Calculated properties

At the HSE06 level, substitutional scandium on the titanium site in TiPtCu4 [F-43m, #216] (1 in 4) shows a substitution energy of -0.87 eV.

At the r2SCAN level, ZrTa3Al2C2(11-20) [P3m1, #156] (6.2 Å film) shows a work function of 3.52 eV.

At the r2SCAN+D3(BJ) level, a neutral oxygen interstitial defect in In4GaAlN6 [P3, #143] (36-atom cell, from the pure elements) (remark: doubtful: it includes the strain energy of another functional's geometry) shows a formation energy of 0.31 eV.

At the HSE06 level, substitutional aluminum on the gallium site in Ag2Ga2SSe3 [C2, #5] (1 in 8) (remark: doubtful: it includes the strain energy of another functional's geometry) shows a substitution energy of -0.81 eV.

According to LDA, a neutral platinum monovacancy (site 5 of 5) in ScPt12Sn3 [P4/mmm, #123] (32-atom cell) has a density of states within about 0.4 eV of the Fermi level of 0.440 states/eV per atom.

At the HSE06 level, substitutional bismuth on the tin site in La3Y2Sn3 [P63/mcm, #193] (1 in 12) shows a density of states within about 0.4 eV of the Fermi level of 0.696 states/eV per atom.

At the PET-OMAD-S (machine-learned potential) level, a neutral selenium antisite on the silver site (site 1 of 2) in MgAg2TeSe4 [Imma, #74] (32-atom cell, from the pure elements) shows a formation energy of 0.12 eV.

According to HSE06, SrNi2Ga2(100) [P4/nmm, #129] (6.3 Å film) has a calculated band gap of 0.00 eV.